formula  symmetry  theory  free-carrier plasma energy without interband screening [eV]  lowest of the three principal unscreened plasma energies [eV]  ħω of the lowest plasmon [eV]  Q_LSP (−ε′/ε″) at 633 nm  solar absorptance of an opaque sample [%]  visible light transmittance of a 10 nm film [%]
La6Ir2Pt  P-31m  r²SCAN  2.69  2.50  10.44  0.40  46  42